DFT results

Ru(chd)(CO)2*-decorated amorphous HfO2 (6.7 OH per nm²), made by Ru(chd)(CO)3 → Ru(chd)(CO)2* + CO, reaction Ru(chd)(CO)2* + H2 → RuH(CO)2(chd·H)* (and then RuC8H10O2 leaves to the gas), 1.19 nm² surface unit cell, gas-phase pressure of 10 Pa by transition-state theory on r2SCAN+rVV10 (remark: not checked against measurements; a higher saddle may lie on the way; a lower path may exist; an upper limit; one patch of a glass that a learned potential made) → log10 of the net rate per site in s⁻¹, ignoring competing reactions (150 °C) -5.5, log10 of the net rate per site in s⁻¹, ignoring competing reactions (250 °C) -3.7, log10 of the net rate per site in s⁻¹, ignoring competing reactions (350 °C) -2.5, log10 of the net rate per site in s⁻¹, ignoring competing reactions (450 °C) -1.6